First-principles data

We ran GGA-PBEsol on Zr2SeS [No. 74] (remark: doubtful) and found that its mixing energy relative to ZrS and ZrSe in the P4/nmm structure is 27.97 meV atom⁻¹.